| formula | system | theory | remark | initial-state O 1s binding-energy shift (relative to its element's mean in the defect-free film) [eV] | initial-state O 1s binding-energy shift (relative to the same atom without the defect) [eV] |
|---|---|---|---|---|---|
| a-InGaZnO₄ model prepared by cooling at 270 K/ps | O atom (bonded to 1 In and 2 Ga; to 2 In and 2 Ga without the defect; 3.79 Å from the defect) at interstitial H (charge -1; as a hydroxyl; nearest metals Ga at 2.2 Å, In at 2.6 Å, In at 2.6 Å, Zn at 2.9 Å and In at 3.4 Å) | r²SCAN | not checked against measurements; a learned potential made the glass; it may ionize in a larger cell; metals trap two of the electrons, and in HSE06 such forms are almost never as stable as charge +1; without the cell's charged background, about 0.2 eV higher per unit of positive charge; with the core hole its sign may differ | -0.18 | -0.20 |